Computed values

gaseous NHCl2, name: dichloroamine by CCSD(T)//ωB97X-D3(BJ) (remark: not checked against measurements) → adiabatic ionization energy 9.61 eV, adiabatic electron affinity (the anion is in loosely held pieces) 2.28 eV, anion vertical detachment energy (the anion is in loosely held pieces) 4.31 eV